Simulation summary

| Crystal | Symmetry | Case | Theory | Remark | Result |
|---|---|---|---|---|---|
| monoclinic InGaZnO4 | P2/m | Pt_Ga center, with its cations ordered, net spin 0 μB at charge +1 and 1 μB at charge 0 | DFT (r2SCAN) | a lower electronic state was found; such energies were too low in their lab check | vertical optical emission energy, conduction band to defect, charge +1 before capture 0.31 eV; vertical valence-band-to-defect transition energy, initial charge +1 1.48 eV |
| NH3* adlayer on C49-TiSi2(021) (Si termination, a < c < b) | - | 1.36 nm² cell | r²SCAN+rVV10//rev-vdW-DF2 | not checked against measurements; at best metastable in rev-vdW-DF2 | mean adsorption energy per adsorbate at 5.2 per nm² (negative values mean binding) -0.42 eV |